Al2O3 film on the Al0.25Ga0.75N(0001) substrate, Al atom (bonded to 1 O at 1.76 Å, 2 N at 1.85 to 1.87 Å and 1 F at 1.91 Å; bonded to the added F; 0.8 Å into the Al0.25Ga0.75N from the interface at the Ga face (0001) of Al0.25Ga0.75N) at an N vacancy with added F (charge +2; 1.4 Å into the Al0.25Ga0.75N from the interface at the Ga face (0001) of Al0.25Ga0.75N) in a stack
functional: r²SCAN ΔSCF on HSE06 geometries
remark: atoms' shifts narrowly missed their lab check; one small model of the interface; the glass has partly ordered; the frozen core made Al's shifts 12% off in test molecules
core-level Al 2p binding-energy shift (relative to the same atom without the defect): 1.53 eV

m-hafnium(IV) oxide, (Ti_{Hf}–Al_{Hf}) defect complex, charge -1, atom: Al with 6 O at 1.85 to 2.12 Å, part of the defect
functional: HSE06 ΔSCF on r²SCAN geometries
remark: such values missed their lab check, which had only other elements
core-level Al 2p binding-energy shift (relative to Al on Hf's site at charge -1): 0.01 eV

amorphous In3GaZn2O8 capped with amorphous Al2O3, Al atom (bonded to 4 O at 1.71 to 1.84 Å; 2.7 Å from the defect's centre; 0.2 Å into the amorphous In3GaZn2O8 from the interface) at an O vacancy (charge +2; 1.2 Å into the amorphous Al2O3 from the interface) in a stack
functional: r²SCAN ΔSCF on HSE06 geometries
remark: atoms' shifts narrowly missed their lab check; one small model of the interface; includes a wider rearrangement of the stack; the frozen core made Al's shifts 12% off in test molecules; includes this model's interface dipole
core-level Al 2p binding-energy shift (relative to the mean line inside the amorphous Al2O3 without the defect): -0.12 eV

amorphous Al2O3 capped with amorphous HfO2, Al atom (bonded to 3 O at 1.78 to 1.89 Å and 1 Hf at 3.10 Å; 1.4 Å from the defect's centre; at the interface) at an O vacancy (charge 0; 0.1 Å into the amorphous Al2O3 from the interface) in a stack
functional: HSE06 ΔSCF
remark: atoms' shifts narrowly missed their lab check; one small model of the interface; a lower structure may be missing; the frozen core made Al's shifts 12% off in test molecules
core-level Al 2p binding-energy shift (relative to the mean line inside the amorphous Al2O3 without the defect): -1.39 eV

Al2O3-covered Si(001), Al atom (bonded to 4 O at 1.77 to 1.87 Å and 1 P at 2.64 Å; bonded to the added P; 1.5 Å into the amorphous Al2O3 from the interface) at a Si dangling bond (backed by two Si and one O) with P in place of the Si (charge -2; 0.5 Å into the Si from the interface) in a stack
functional: HSE06 ΔSCF
remark: atoms' shifts narrowly missed their lab check; one small model of the interface; includes a wider rearrangement of the stack; the defect has rebonded away from its first site; the frozen core made Al's shifts 12% off in test molecules
core-level Al 2p binding-energy shift (relative to the same atom without the defect): -1.23 eV

Al2O3 film on the GaN(0001) substrate, Al atom (bonded to 4 O at 1.73 to 1.82 Å; 4.1 Å from the defect's centre; 4.6 Å into the amorphous Al2O3 from the interface at the Ga face (0001) of GaN) at interstitial H (charge -1; 3.3 Å into the amorphous Al2O3 from the interface at the Ga face (0001) of GaN) in a stack
functional: HSE06 ΔSCF
remark: atoms' shifts narrowly missed their lab check; one small model of the interface; the glass has partly ordered; includes a wider rearrangement of the stack; the frozen core made Al's shifts 12% off in test molecules
core-level Al 2p binding-energy shift (relative to the same atom without the defect): 0.06 eV

amorphous InGaZn4O7 capped with amorphous Al2O3, Al atom (bonded to 5 O at 1.75 to 2.01 Å; 3.0 Å from the defect's centre; 3.1 Å into the amorphous Al2O3 from the interface) at an O vacancy with added S (charge +6; 0.9 Å into the amorphous Al2O3 from the interface) in a stack
functional: r²SCAN ΔSCF on HSE06 geometries
remark: atoms' shifts narrowly missed their lab check; one small model of the interface; includes a wider rearrangement of the stack; an unsure alignment; atoms move off their sites; the passivant doesn't stay bonded at the defect; the frozen core made Al's shifts 12% off in test molecules
core-level Al 2p binding-energy shift (relative to the same atom without the defect): 1.64 eV

4H-carborundum, (F_{C}–Al_{Si}) defect complex, 4H polytype, charge +2, on the C site with 4 Si at 1.89 Å and the Si site with 4 C at 1.89 to 1.90 Å, atom: Al with 3 C at 1.92 to 1.93 Å and 1 F at 2.02 Å, part of the defect
functional: HSE06 ΔSCF on r²SCAN geometries
remark: such values missed their lab check, which had only other elements
core-level Al 2p binding-energy shift (relative to Al on Si's site at charge -1): 2.31 eV